crystal & symmetry & system & method & result \\
\hline
F1 Ge1 Sr1 & R$\bar{3}$m & - & PET-MAD-S 1.6 (machine-learned potential) & mean atomic volume 20.8 Å³ per atom \\
Cu1 Ir1 S2 & - & thin (11$\bar{2}$0)-oriented layer, thickness ≈ 14 Å, indices referred to the ordered cell, Rh substituted for the outermost Ir & HSE06 & VBM depth below vacuum 5.84 eV \\